PBEsol with a finer k-mesh on r²SCAN+rVV10 geometries predicts that a short-circuited Mo(110)/wurtzite Al₀.₆₇Sc₀.₃₃N(0001)/Mo(110) capacitor (8 cation planes thick, ordered alloy with zigzag chains of the rarer cation, bcc Mo strained to fit the film, abrupt single-domain model, with Ta in place of the metal of the electrode's first plane at its top interface) (remark: not checked against measurements) has an energy per unit area for upward polarization relative to downward of 0.19 J m⁻².